DFT results

compound  case  theory  remark  activation barrier from the adsorbed reactant [eV]
the reaction Rh(MeCp)(chd)* → Rh(chd)* + (MeCp)* on Rh(111) precovered with 7.6 O per nm²  1.57 nm² cell, chd: 1,3-cyclohexadiene  r2SCAN+rVV10//rev-vdW-DF2  the same calculation in rev-vdW-DF2 missed its lab check on clean surfaces' barriers; includes a transfer of charge that depends on the cell, and is probably overstated; the layer has a lower arrangement that the search missed; the energy of spin polarization is rev-vdW-DF2's; the search may have missed a lower arrangement of the layer; the slab's lower magnetic state isn't used  1.00